According to DFT-PBEsol, the (11$\bar{2}$0) surface plane of Zn$_{3}$S$_{2}$Se [R3m] (5.8 Å film) has a surface energy of 0.46 J/m2.

According to SevenNet-0 (machine-learned potential), the (11$\bar{2}$0) surface plane of CaHfO$_{2}$F$_{2}$ [R3m] (5.5 Å film) has a surface energy of 0.61 J/m2.

At the MACE-MPA-0 (machine-learned potential) level, the (110) surface plane of zincblende ZnS [F$\bar{4}$3m] (5.7 Å film) shows a surface energy of 0.48 J/m2.

According to DFT-PBE, the (100) surface plane of tungsten molybdenum carbide WMoC [I$\bar{4}$m2] (4.3 Å film) has a surface energy of 2.19 J/m2.

According to MACE-MPA-0 (machine-learned potential), the (11-20) surface of InAlO3 [R3m] (6.5 Å film) has a surface energy of 1.10 J/m2.

According to SevenNet-l3i5+D3(BJ) (machine-learned potential), the (010) surface plane of ordered MgSe$_{0.75}$Te$_{0.25}$ [Cm] (6.4 Å film) has a surface energy of 0.63 J/m2.

At the DFT-PBEsol level, the (110) surface of TiGeSi [Fdd2] (6.4 Å film) shows a surface energy of 1.86 J/m2.

At the MACE-MPA-0 (machine-learned potential) level, the (010) surface plane of Si$_{2}$N$_{2}$O [Cmc2$_{1}$] (11.0 Å film) shows a surface energy of 1.96 J/m2.

At the DFT-PBE level, the (001) surface plane of B1 RbF (8.6 Å film) shows a surface energy of 0.15 J/m2.

At the MEAM (force field) level, the (001) surface plane of titanium nitride TiN (18.8 Å film) shows a surface energy of 1.30 J/m2.

According to PET-OMat-S (machine-learned potential), the (11-20) surface of CoCu [P-6m2] (7.4 Å film) has a surface energy of 1.96 J/m2.

According to r2SCAN+D3(BJ), the (11$\bar{2}$0) surface plane of ordered Sc$_{0.25}$In$_{0.25}$Al$_{0.5}$N [P3m1] (8.3 Å film) has a surface energy of 1.79 J/m2.

According to MACE-MPA-0+D3(BJ) (machine-learned potential), the (100) surface plane of HfSiO$_{4}$ [Pmn2$_{1}$] (8.9 Å film) has a surface energy of 1.26 J/m2.

At the rigid-ion Morse (force field) level, the (100) surface plane of Li$_{2}$CaSiO$_{4}$ [I$\bar{4}$2m] (10.1 Å film) shows a surface energy of 1.24 J/m2.

According to PBEsol+D3(BJ), the (11$\bar{2}$0) surface plane of ZnSiCS [R3m] (6.6 Å film) (remark: doubtful: it includes the strain energy of another functional's geometry) has a surface energy of 1.49 J/m2.

According to DFT-PBEsol, the (11$\bar{2}$0) surface plane of ordered Ta$_{0.5}$Nb$_{0.5}$C [R$\bar{3}$m] (7.9 Å film) has a surface energy of 3.58 J/m2.

According to DFT-PBE, the (010) surface plane of intermetallic PtNi$_{2}$Al$_{3}$ [Cmmm] (18.5 Å film) (remark: doubtful: it includes the strain energy of another functional's geometry) has a surface energy of 1.54 J/m2.

At the DFT-r2SCAN level, the (100) surface plane of zirconium oxide ZrO$_{2}$ [P4$_{2}$/nmc] (3.6 Å film) (remark: doubtful: it includes the strain energy of another functional's geometry) shows a surface energy of 1.03 J/m2. Measurements on ZrO2 (tetragonal, P42/nmc) find a mean surface energy of 0.9 J/m² (powder, nanostructure, surface enthalpy, nanocrystalline, area from XRD crystallite size, oxide melt solution calorimetry).

At the DFT-PBEsol level, the (100) surface plane of copper manganese arsenide CuMnAs [P4/nmm] (8.9 Å film) (remark: not the ground state) shows a surface energy of 1.14 J/m2.

At the DFT-PBE level, the (0001) surface plane of hexagonal NbSi$_{2}$ (8.8 Å film) (remark: doubtful: it includes the strain energy of another functional's geometry) shows a surface energy of 2.22 J/m2.

According to DFT-PBEsol, the (0001) surface plane of hexagonal GdCl$_{3}$ (4.0 Å film) has a surface energy of 0.09 J/m2.

According to DFT (LDA), the (11$\bar{2}$0) surface plane of hexagonal MnNiGe (8.2 Å film) (remark: doubtful: it includes the strain energy of another functional's geometry) has a surface energy of 2.01 J/m2.

At the DFT-PBE level, the (010) surface plane of vanadium cobalt silicide VCoSi [Pnma] (3.5 Å film) shows a surface energy of 2.54 J/m2.

At the DFT-PBE level, the (110) surface plane of intermetallic LiAg$_{2}$Ga [Fm$\bar{3}$m] (9.0 Å film) shows a surface energy of 0.72 J/m2.

According to DFT-r2SCAN, the (100) surface plane of hafnium oxide HfO$_{2}$ [P4$_{2}$/nmc] (3.6 Å film) (remark: doubtful: it includes the strain energy of another functional's geometry) has a surface energy of 1.14 J/m2.

According to DFT-PBEsol, the (11-20) surface of MgZn2O3 [P3m1] (4.8 Å film) has a surface energy of 1.19 J/m2.

At the MACE-MPA-0 (machine-learned potential) level, the (010) surface plane of lanthanum nickel carbide LaNiC$_{2}$ [Amm2] (4.6 Å film) shows a surface energy of 1.49 J/m2.

According to r2SCAN+rVV10, the (100) surface plane of lanthanum palladium antimonide LaPd$_{2}$Sb$_{2}$ [P4/nmm] (9.3 Å film) (remark: doubtful: it includes the strain energy of another functional's geometry) has a surface energy of 0.98 J/m2.

According to DFT-PBE, the (110) surface plane of β-NiAl (8.1 Å film) (remark: doubtful: it includes the strain energy of another functional's geometry) has a surface energy of 1.54 J/m2.

At the PW91 level, the (11-20) surface of beta-NaS [P63/mmc] (11.1 Å film) (remark: doubtful: it includes the strain energy of another functional's geometry) shows a surface energy of 0.40 J/m2.

At the CHGNet 0.3.0 (machine-learned potential) level, the (010) surface plane of orthorhombic PdGe (3.6 Å film) shows a surface energy of 0.87 J/m2.

According to DFT-PBEsol, the (010) surface plane of intermetallic WMo$_{2}$ [Cmmm] (13.2 Å film) (remark: doubtful: it includes the strain energy of another functional's geometry) has a surface energy of 3.43 J/m2.